- tetragonal Co4Sb2Sc (P4_2/mnm): MACE-MPA-0 (machine-learned potential) formation energy from the elements -0.2 eV/atom
- cubic O8SnZr3 (P-43m): WC (remark: doubtful: it includes the strain energy of another functional's geometry) formation energy from the elements -3.0 eV/atom
- tetragonal La2SbTe3 (100) (P4/nmm), d_slab = 4.4 Å: DFT-r2SCAN WF 5.3 eV
- monoclinic CuInMg2Se4 (Cm): DFT-HSE06 calculated largest energy gap near the Fermi level 1.026 eV, calculated energy gap between occupied and unoccupied states 1.026 eV
- Sr2ScO3F (P4/nmm), neutral Sr vacancy (5-fold site), 28-atom cell, from the pure elements: r2SCAN+D3(BJ)-ATM formation enthalpy 9.3 eV
- MgHgS2 (I-42d), neutral Mg vacancy, 40-atom cell: SOGGA (remark: doubtful: the moment doesn't fit the electron count, so bands are partly filled on this k-mesh) net spin magnetisation per cell 1.244 μ_B, maximum atom-resolved spin moment 0.107 μ_B
- CoNi (C2/m), (001) surface, 7.5 Å film: DFT-PBEsol density of states within about 0.2 eV of the Fermi energy 1.235 states/eV per atom, degree of spin polarisation around EF -74.74 %, maximum atom-resolved spin moment 1.732 μ_B
- KO (Cmce), (110) surface, 9.6 Å film: PBEsol+D3(BJ) (remark: doubtful: it includes the strain energy of another functional's geometry) surface energy σ 0.6 J/m²